First-principles data

[r²SCAN + SOC] C2H18N8O8P2 (space group P-1), CB electrons: thermoelectric power (TEP) at 900 K with doping of 1e+18 per cubic centimetre = -697 μV/K, thermoelectric power (TEP) at 900 K with doping of 1e+19 per cubic centimetre = -499 μV/K, thermoelectric power (TEP) at 900 K with doping of 1e+20 per cubic centimetre = -306 μV/K, thermoelectric power (TEP) at 900 K with doping of 1e+21 per cubic centimetre = -139 μV/K
[r2SCAN] IrTaO4 (space group I41md): highest linear electro-optical (Pockels) coefficient = 2.76 pm/V, largest EO figure of merit n³r = 60.8 pm/V, largest electro-optic n³r normalised to the permittivity along the field = 3.25 pm/V